Simulation summary

crystal & case & functional & remark & calculated centroid of the Cd p-derived gap state above the VBM [eV] & calculated bottom of the Cd p in-gap level, above E$_{VBM}$ [eV] & calculated E$_{top}$(Cd p gap level) − E$_{VBM}$ [eV] & electron occupancy of the Cd p-derived defect level in the gap [%] & percentage of the Cd p defect level within the gap projected onto Cd [%] \\
\hline
4H-SiC (space group P6₃mc) in which Cd replaces 6.25% of the C atoms (3.0×10²¹ cm⁻³) & r2SCAN cell dimensions of the dopant-free crystal, periodic neutral dopants, h site 4-fold coordinated by Si, local point group 3m, spin-orbit effects excluded & HSE06 on r²SCAN geometries & not checked against measurements; the structure may be peculiar to so small a cell; another form is close in energy, and other methods may prefer it & 3.25 & 3.01 & 3.40 & 0.0 & 32 \\